{"formula": "amorphous In-Ga-Zn oxide (In:Ga:Zn = 3:2:1)", "case": "O atom (neighbours Ga at 1.84 Å (which has 4 O), In at 2.12 Å (5 O), In at 2.21 Å (6 O); 2.47 Å from the defect) at an O vacancy (charge 0; the missing O was bonded to 2 In and 2 Ga; nearest metals Ga at 1.7 Å, Ga at 1.8 Å, In at 2.0 Å, In at 2.4 Å and In at 3.5 Å)", "xc": "r2SCAN with half a core hole", "remark": "such values missed their lab check; a learned potential made the glass; includes a lasting rearrangement of the glass", "oxygen K-edge absorption threshold shift ΔE relative to the same atom in the absence of the defect [eV]": -0.31, "defect-induced shift of the same atom's O K-edge absorption centroid [eV]": -0.37}
{"formula": "In-Zn-O in the amorphous phase (In:Zn at. ratio 1:2)", "case": "O atom (neighbours Zn at 1.96 Å (which has 4 O), Zn at 2.09 Å (4 O), Zn at 2.10 Å (4 O), In at 2.21 Å (5 O); 3.03 Å from the defect) at an O vacancy (charge +2; the missing O was bonded to 4 Zn; nearest metals Zn at 2.0 Å, Zn at 2.4 Å, Zn at 2.8 Å, Zn at 2.8 Å and Zn at 3.1 Å)", "xc": "LAK with a full core hole on r2SCAN geometries", "remark": "such values missed their lab check; a learned potential made the glass; includes a lasting rearrangement of the glass", "oxygen K-edge absorption threshold shift ΔE relative to the same atom in the absence of the defect [eV]": 0.28, "defect-induced shift of the same atom's O K-edge absorption centroid [eV]": -0.17}
{"formula": "In-Ga-Zn oxide (amorphous, 2:1:3 metal atomic ratio)", "case": "O atom (of a hydroxyl; neighbours Zn at 2.05 Å (which has 4 O), In at 2.20 Å (6 O), In at 2.50 Å (6 O); H at 0.970 Å; 0.97 Å from the defect) at interstitial H (charge +1; as a hydroxyl; nearest metals Zn at 2.4 Å, In at 2.5 Å, Zn at 2.7 Å, In at 2.7 Å and Ga at 3.0 Å)", "xc": "r2SCAN with half a core hole", "remark": "such values missed their lab check; a learned potential made the glass; includes a lasting rearrangement of the glass", "oxygen K-edge absorption threshold shift ΔE relative to the same atom in the absence of the defect [eV]": 1.85, "defect-induced shift of the same atom's O K-edge absorption centroid [eV]": 1.11}
{"formula": "In-Ga-Zn oxide (amorphous, 2:3:1 metal atomic ratio)", "case": "O atom (neighbours Ga at 1.86 Å (which has 4 O), Ga at 1.91 Å (4 O), In at 2.10 Å (5 O); 1.48 Å from the defect) at an O vacancy (charge +2; the missing O was bonded to 1 In and 2 Ga; nearest metals Ga at 1.9 Å, In at 2.0 Å, Ga at 2.2 Å, In at 2.9 Å and Ga at 3.6 Å)", "xc": "r2SCAN with a full core hole", "remark": "such values missed their lab check; a learned potential made the glass; includes a lasting rearrangement of the glass", "oxygen K-edge absorption threshold shift ΔE relative to the same atom in the absence of the defect [eV]": 0.56, "defect-induced shift of the same atom's O K-edge absorption centroid [eV]": 0.28}